Calculated properties

Formula & Case & Method & Remark & Stable charge from the valence band maximum to the conduction band minimum of Si$_{0.5}$Ge$_{0.5}$ [e] \\
\hline
N on Si's site with added H near the interface of pseudomorphic Si0.5Ge0.5 on Si(001) & 3.1 Å into the Si from interface 1 & HISS & one site in one model; shallow levels aren't counted & 0.00 \\